{"compound": "C-for-Si substitutional defect at the coincidence heterointerface between C54 TiSi2(001) and N-terminated TiN(111)", "system": "substituting for Si 3.9 Å from the interface plane, one solute atom per 1.38 nm², matched at 7:19 surface cells, rotated by 4.2°, TiN strained by -3.1% and -3.6%, with a the shortest axis and c the longest", "method": "r²SCAN", "remark": "not checked against measurements; an idealized interface, with no sites tried inside the TiN; the solute relaxes over 1 Å off that site", "segregation energy from its most stable form, off the lattice sites beside an empty Si site, in bulk TiSi2 (negative if bound) [eV]": -2.37}